Crystal, Symmetry, Method, Result
LuSi2NbO8, I-4m2, HSE06, calculated band gap E_g 4.23 eV
ordered Sc0.4In0.2Ga0.4N, R-3m, LAK, calculated minimum direct energy gap 2.787 eV